A free-standing (001) slab, 3.66 nm thick, of Al3Zr intermetallic [I4/mmm] (D023 structure, 25 atomic layers, both faces Al-terminated and cut 2.14 Å above the next Al/Zr layer) was studied in RPBE on rescaled r2SCAN geometries (remark: this method missed its lab check on elements' work functions), where its work function Φ equals 4.11 eV.

one O atom on free-standing graphene with a divacancy was studied in rev-vdW-DF2 on r2SCAN+rVV10 geometries (remark: barely checked against measurements), where its energy released on binding the free atom at its most stable site equals 7.18 eV, its adsorption energy referenced to ½ O2, at the deepest site equals -4.12 eV and its ΔE vs a pristine-sheet adatom (deepest site) equals -5.00 eV.

Within r²SCAN, Si_Ni substitution at the metastable configuration of the coincidence-site-lattice interface between NiAl(110) and N-terminated wurtzite AlN(000-1) (one solute atom per 0.93 nm², matched at 8:11 surface cells, rotated by 12.4°, AlN strained by 3.7% and -2.7%) (remark: this method missed its lab check; an idealized interface, with no sites tried inside the AlN; the clean interface may be only metastable; the conductor would break within itself first; the fracture surfaces are metastable; includes a transfer of charge that parted faces wouldn't have) is found to have a Δ(2γ_int) per solute atom in the Rice-Wang model, solute on the AlN fracture surface (negative = embrittling) of -3.38 eV and a change in work of separation per unit area, solute on the AlN fracture surface of -0.58 J m-2.

Within ωB97M-V/C-PCM//B3LYP-D4, the cleavage of the Si-N bond in Si(NH2)F2-N(SiH3)2 (Si3N4 cluster model) by aqueous F⁻ in the presence of NH4⁺ (3 further explicit waters, etchant at 1 mol/L, its parts already together, associative path) (remark: this method missed its lab check; the change with temperature is unreliable; probably overstates the barrier, as another protonated group would leave first; counts from a minimum that may not be reached; ωB97M-V's Si-N barriers are far below those from measured etch rates) is found to have a log10 of the Eyring rate constant per bond (s⁻¹) at 80 °C and 1 M preassociated etchant of 5.1.

Within HSE06, interstitial K near the interface of SiO2 on Si(001) (model 2) (0.4 Å into the amorphous SiO2 from interface 1, bonded to 6 O at charge +1) (remark: one site in one model; shallow levels aren't counted) is found to have an equilibrium charge state for any Fermi level position in the Si gap of 1 e.

The band of the Si-O stretch of OH bonded to Si (mixed with the motion of the slab's own bonds; 4 modes per cell) at the reacting site before the step Mg-O-H* + HfCl4 → Mg-O-HfCl3* + HCl (earlier: MgCp2 binds at O-H and loses Cp as CpH, then H2O replaces the grafted group's Cp with OH, releasing CpH) on α-cristobalite SiO2(101) with a single-silanol density of 4.9 nm⁻² (1.6 nm² cell) was studied in r2SCAN+rVV10 (remark: such values missed their lab check in r2SCAN+rVV10; other bonds also changed, which the equation doesn't show), where its harmonic band position averaged over modes with intensities as weights equals 907 1/cm and its harmonic wavenumber with deuterium substituted for hydrogen equals 908 1/cm.

Within r2SCAN on HSE06 geometries, the Mg_Al–Si_Al center in alpha-Al2O3 (charge -1, spin 1/2, about C1 symmetry, nucleus: Si with 3 O at 1.69 to 1.74 Å, part of the defect and with the most spin) (remark: this charge is never the stable one) is found to have a ∫(ρ↑ − ρ↓) dV over the atom's Voronoi cell of 0.522 electrons.

Within binary-encounter-Bethe (BEB) theory on G0W0 levels//ωB97X-D3(BJ), gaseous Pd(PF3) (name: (trifluorophosphine)palladium) (remark: not checked against measurements) is found to have a total electron-impact ionization cross section at 70 eV of 12.9 Å², a total electron-impact ionization cross section at 100 eV of 13.2 Å², a total electron-impact ionization cross section at 200 eV of 11.4 Å², a total electron-impact ionization cross section at 500 eV of 7.25 Å² and a total electron-impact ionization cross section at 1000 eV of 4.54 Å².